Simulation summary

crystal & symmetry & system & method & mean separation of the defect's boron atom from 4 neighbouring nitrogen atoms [Å] & total magnetic moment (spin contribution) [μB] \\
\hline
wurtzite aluminum nitride & P6$_3$mc & $\mathrm{Hf_{Al}}$–$\mathrm{B_{Al}}$ pair, C1 geometry, q = +1 & DFT (r2SCAN) & 1.672 & 0 \\